Computed values

| Crystal | Space group | Theory | Result | measured |
|---|---|---|---|---|
| Cs2NiCl6 | Fm-3m | r2SCAN+rVV10 | magnetization M 0.00 μ_B/atom | - |
| hexagonal Zr₅Al₃ | P6₃/mcm | r2SCAN+rVV10 | D_calc 5.38 g/cm^3; E_compound − E_competing phases 66 meV atom⁻¹; energy of cohesion 5.52 eV atom⁻¹; total DOS at the Fermi energy 1.10 per eV per atom | Zr5Al3 (phase not stated): density 5.392 g/cm³ (X-ray density) |